Crystal; Space group; System; Functional; Remark; Result
Bi3SeS3; P21/m; substitutional phosphorus impurity at the selenium site, 1 out of 4; HSE06; -; DOS within ~0.4 eV of EF 0.218 states/eV per atom
Zn2Ca3As4; C2/m; substitutional magnesium impurity at the zinc site, 1 out of 8; PBEsol; -; DOS within ~0.4 eV of EF 0.161 states/eV per atom
TiHf5N6; P2/m; -; optB88-vdW; -; DOS within ~0.4 eV of EF 0.331 states/eV per atom
Hf3Fe2In; P4/mmm; -; MS-B86bl; -; DOS within ~0.4 eV of EF 0.505 states/eV per atom
Y8Ge3TeSe4; R-3m; -; r²SCAN+SOC; -; DOS within ~0.4 eV of EF 0.243 states/eV per atom
Al10Ag5Cd; Imm2; middle dopant pair; LDA; doubtful; DOS within ~0.4 eV of EF 0.368 states/eV per atom
Ru2SrBaO6; I-42m; substitutional bismuth impurity at the ruthenium site, 1 out of 6; r2SCAN; -; "DOS within ~0.4 eV of EF 0.254 states/eV per atom; spin polarization near the Fermi level -64.93 %; total magnetization of the cell 11.06 μB; maximum local spin moment 1.629 μB"
Al3AgCo2; P4/mmm; -; PBEsol; -; "DOS within ~0.4 eV of EF 0.475 states/eV per atom; Voigt–Reuss–Hill shear modulus 68.97 GPa; Hill-averaged Young's modulus 179.5 GPa; elastic stiffness coefficient c11 262.5 GPa; elastic stiffness coefficient c12 90.58 GPa; elastic stiffness coefficient c13 128.2 GPa"
SrPd4Si2; P42/mnm; neutral Pd vacancy, 28-atom cell; LDA; -; DOS within ~0.4 eV of EF 0.458 states/eV per atom
PdPt7; Fm-3m; substitutional gold impurity at the platinum site (next to 12 Pt), 1 out of 28; WC; -; DOS within ~0.4 eV of EF 1.538 states/eV per atom
AlGaNi2Rh2Ti2; P-4m2; -; r2SCAN; -; DOS within ~0.4 eV of EF 0.805 states/eV per atom
Al12W; Im-3; substitutional lanthanum impurity at the tungsten site, 1 out of 4; rev-vdW-DF2; -; DOS within ~0.4 eV of EF 0.407 states/eV per atom
AgPdCa4; P4/mcc; -; HISS; -; DOS within ~0.4 eV of EF 0.574 states/eV per atom
D019 Ir3W; -; substitutional yttrium impurity at the tungsten site, 1 out of 6; MS-PBEl; -; DOS within ~0.4 eV of EF 0.456 states/eV per atom
Ti4N3; Cmmm; substitutional molybdenum impurity at the titanium site (5-fold site), 1 out of 16; r²SCAN+SOC; -; DOS within ~0.4 eV of EF 0.482 states/eV per atom
InCu2IrSc4; C2/m; -; HISS+SOC; -; DOS within ~0.4 eV of EF 0.439 states/eV per atom
Ti2Ir2Co2ZnAl; P-4m2; neutral Ir-on-Ti antisite (site 2 of 2), 32-atom cell; PBEsol; -; "DOS within ~0.4 eV of EF 0.524 states/eV per atom; spin polarization near the Fermi level 24.47 %; total magnetization of the cell 5.037 μB; maximum local spin moment 0.826 μB"
Pt2B; P63/mmc; substitutional nickel impurity at the platinum site, 1 out of 16; r2SCAN; -; DOS within ~0.4 eV of EF 0.475 states/eV per atom
Co4Rh3Ru5; P3m1; substitutional copper impurity at the cobalt site (next to 6 Co, 3 Rh and 3 Ru), 25% Cu doping; LDA; -; "DOS within ~0.4 eV of EF 1.037 states/eV per atom; spin polarization near the Fermi level -8.76 %; total magnetization of the cell 4.466 μB; maximum local spin moment 1.710 μB"
In2ZrHfN4; Imma; -; vdW-DF2; -; DOS within ~0.4 eV of EF 0.200 states/eV per atom
Ga7Zn5La; C2; neutral interstitial oxygen, supercell of 26 atoms; HSE06; -; DOS within ~0.4 eV of EF 0.308 states/eV per atom
NiAl8MoTa2; P3m1; -; r2SCAN; -; DOS within ~0.4 eV of EF 0.294 states/eV per atom
AuPdCa2; P4/mmm; -; HSE03; -; DOS within ~0.4 eV of EF 0.388 states/eV per atom
Pd7Pt2; P-62m; neutral palladium antisite on the platinum site, supercell of 27 atoms; r2SCAN; -; DOS within ~0.4 eV of EF 1.688 states/eV per atom
Pt6PdSn; P4/mmm; neutral Pd vacancy, 32-atom cell; HSE06; -; DOS within ~0.4 eV of EF 0.727 states/eV per atom
Mn5NiS8; I-4m2; -; r2SCAN; -; "DOS within ~0.4 eV of EF 0.393 states/eV per atom; spin polarization near the Fermi level 90.06 %; maximum local spin moment 4.031 μB"
AuYCaGe; F-43m; substitutional aluminum impurity at the germanium site, 1 out of 8; HSE06; -; DOS within ~0.4 eV of EF 0.250 states/eV per atom
BiSc4S2; P21/m; substitutional lead impurity at the bismuth site, 1 out of 4; HSE06; -; DOS within ~0.4 eV of EF 0.419 states/eV per atom
Nb3Ta4ZrN8; P3m1; substitutional carbon impurity at the nitrogen site (site 7 of 8), 12.5% C doping; r2SCAN; -; DOS within ~0.4 eV of EF 0.280 states/eV per atom
RuCo2Ni3Al6; I4mm; neutral Al vacancy (site 2 of 3), 24-atom cell; r2SCAN; -; "DOS within ~0.4 eV of EF 0.362 states/eV per atom; spin polarization near the Fermi level 18.17 %; total magnetization of the cell 3.499 μB; maximum local spin moment 0.995 μB"
Sn2ZnPt9; P4/mmm; substitutional antimony impurity at the tin site, 1 out of 8; r2SCAN; -; DOS within ~0.4 eV of EF 0.497 states/eV per atom
La6Bi3SbTe2; C2/m; neutral Te vacancy, 36-atom cell; HSE06; -; DOS within ~0.4 eV of EF 0.343 states/eV per atom